First-principles data

With r²SCAN ΔSCF, we obtain for an In atom (neighbours O at 2.09, 2.17, 2.17, 2.23 and 2.53 Å; H at 1.86 Å; nearest metal Zn at 3.01 Å; 1.86 Å from the defect) at an O vacancy holding one H (charge +1; as H on metal; the missing O was bonded to 2 In and 1 Zn; nearest metals In at 2.1 Å, In at 2.1 Å, Zn at 2.3 Å, Ga at 2.9 Å and Zn at 3.1 Å) in InGaZnO4 in the amorphous phase (remark: not checked against measurements; a learned potential made the glass; the structure isn't a minimum in HSE06; without the cell's charged background, about 0.2 eV higher per unit of positive charge) a core-level In 3d binding-energy shift (relative to its element's mean in the defect-free film) of 0.23 eV.